Within PBEsol, the neutral point defect Vac_{F} in elpasolite VNaRb2F6 (30-site supercell) is found to have a maximum host-atom displacement of 0.162 angstrom.
Within r2SCAN+rVV10, a (100)-oriented surface of tetragonal NiCaSb2 (P4/nmm) (slab thickness = 6.5 Å) is found to have a surface energy σ of 0.9 J m-2.